{"formula": "Ag(111) (clean surface)", "case": "ordered monolayer of the alcohol C4H10O (R-OH → RO* + ½ H2, R = butyl), 1-molecule cell, 4.63 molecules/nm²", "xc": "r2SCAN+rVV10 on rev-vdW-DF2 geometries", "remark": "not checked against measurements", "reaction energy per molecule relative to the uncoated surface and gas-phase molecules (negative = favorable) [eV]": -0.19, "substrate workfunction (WF) before SAM deposition [eV]": 4.53}
{"formula": "Ni(111) (clean surface)", "case": "ordered monolayer of the alkyne C10H18 (R-C≡CH → RCC* + ½ H2, R = octyl), 2-molecule cell, 5.5 molecules/nm²", "xc": "rev-vdW-DF2", "remark": "not checked against measurements", "reaction energy per molecule relative to the uncoated surface and gas-phase molecules (negative = favorable) [eV]": -2.42, "SAM formation energy per area vs the unfunctionalized surface and gas-phase precursor (favorable when negative) [eV/nm²]": -13.3, "substrate workfunction (WF) before SAM deposition [eV]": 5.38}
{"formula": "Al(111) (clean surface)", "case": "ordered monolayer of the thiol C7H8S (R-SH → RS* + ½ H2, R = benzyl), 2-molecule cell, 4.15 molecules/nm²", "xc": "r2SCAN+rVV10 on rev-vdW-DF2 geometries", "remark": "not checked against measurements; a thicker slab binds a little more weakly", "reaction energy per molecule relative to the uncoated surface and gas-phase molecules (negative = favorable) [eV]": -1.53}
{"formula": "bare tetragonal SrTiO3(001), SrO-ended", "case": "ordered monolayer of the thiol C10H5F17S (R-SH → RS* + H*, R = 1H,1H,2H,2H-perfluorodecyl, H* on a surface anion), 1-molecule cell, 3.3 molecules/nm²", "xc": "rev-vdW-DF2", "remark": "not checked against measurements", "reaction energy per molecule relative to the uncoated surface and gas-phase molecules (negative = favorable) [eV]": -1.90, "SAM formation energy per area vs the unfunctionalized surface and gas-phase precursor (favorable when negative) [eV/nm²]": -6.3}